Computed values

r2SCAN predicts that a neutral antimony monovacancy in rhombohedral Ga3AlP3Sb (R3m) (calculated in a cell of 32 atoms) has a mean outward relaxation of the nearest neighbours around the defect of -0.363 Å and a largest host-atom relaxation distance of 0.640 Å.

SCAN+rVV10 predicts that Sb substituting for Sn in Pb5Sn2Se7 (P-1) (1 in 4) (remark: doubtful: it includes the strain energy of another functional's geometry) has a substitutional energy of 0.9 eV.